Crystal, Case, Functional, Result
(101)-oriented alpha-cristobalite SiO2 with a silanol number of 4.9 OH/nm2 (all single silanols), "reaction O-SiCl3* + H2O + pyridine → O-SiCl2(OH)* + pyridine·HCl (co-reactant's ligand exchange; following O-H* + SiCl4 → O-SiCl3* + HCl; the grafted Si is bonded to one O of the surface), cell area 1.63 nm²", r2SCAN+rVV10, "change in the cell's outward dipole (after the step, with any gaseous product gone, from the surface before the step) 0.39 e Å"
β-Si3N4(0001) surface with 6.0 NH2/nm² and 6.0 NH/nm², "reaction B-N-H* + BCl3 → B-N-BCl2* + HCl (next cycle's ligand exchange; following N-H* + BCl3 → N-BCl2* + HCl and then N-BCl2* + NH3 → N-BCl(NH2)* + HCl and then N-BCl(NH2)* + NH3 → N-B(NH2)2* + HCl; the grafted B is bonded to one NH of the surface), cell area 1.50 nm²", r2SCAN+rVV10, "change in the cell's outward dipole (after the step, with any gaseous product gone, from the surface before the step) -0.51 e Å"
"Si(111), with one OH on each top Si atom", "reaction O-H* + AlMe3 → O-AlMe2* + CH4 (first ligand exchange), cell area 1.15 nm²", r2SCAN+rVV10, "change in the cell's outward dipole (at the transition state, from the surface before the step) -0.13 e Å; Hirshfeld charge of the reacting O atom (at the transition state) -0.26 e; Hirshfeld charge of the reacting H atom (at the transition state) 0.10 e; Hirshfeld charge of the reacting Al atom (at the transition state) 0.47 e; Hirshfeld charge of the reacting C atom (at the transition state) -0.23 e; change in the cell's outward dipole (after the step, with any gaseous product gone, from the surface before the step) -0.26 e Å"